Simulation summary

NaBa4Ga2B8O18Br3 (P42nm) was studied in r2SCAN meta-GGA, where its enthalpy of formation equals -2.69 eV per atom.

cubic BaCo4Sn12 (No. 204) was studied in r2SCAN meta-GGA, where its enthalpy of formation equals 0.02 eV per atom.